Computed values

[r²SCAN] Hf2ZrS (R3m): bulk modulus = 122 GPa
[r²SCAN] Zn3Ho (#63), no spin: density ρ = 8.35 g/cc, DOS at EF = 0.394 per eV per atom
[r²SCAN+rVV10] Ag2HgSnS4 (Pmn21): calculated E_gap = 0.35 eV; vs experiment: band gap 1.32 eV (wurtzite-stannite)
[PET-MAD, harmonic, on a structure that the potential relaxed and DFT didn't] PtIr6B3 (#160): wavenumber of the lowest-lying q = 0 optical phonon computed with an ML potential (negative for an unstable mode) = -29 1/cm, highest Γ-point phonon frequency without LO-TO splitting (machine-learning potential) = 653 1/cm, lowest phonon frequency at cell-doubling wavevectors from a machine-learning potential (negative if imaginary) = -29 1/cm, imaginary soft-mode frequency from an ML potential (most negative value, 0 if none) = -29 1/cm, phonon ω_max (MLIP) = 653 1/cm
[the RPA on formation and cohesion (on PBEsol's orbitals)] BaAl4 (I4/mmm): RPA-calculated E_form = -0.32 eV/atom, atomisation energy per atom within the random phase approximation (RPA) = 3.23 eV/atom; vs experiment: formation enthalpy -28 kcal/mol, or -0.243 eV/atom (298 K)
[HSEsol] Zn3Cs2TeS3 (#33): calculated smallest direct gap = 3.34 eV, calculated SOC-corrected band gap = 3.23 eV, density ρ = 4.62 g/cc, decomposition energy ΔEd (compound minus competing phases) = 37 meV/atom
[r²SCAN with spin-orbit coupling] Bi3O3(OH)S (Cmc21): ΔE_valley (VBM, r2SCAN) = 0.000 meV
[r²SCAN] W2VScB6 (#38): E_f = -0.67 eV/atom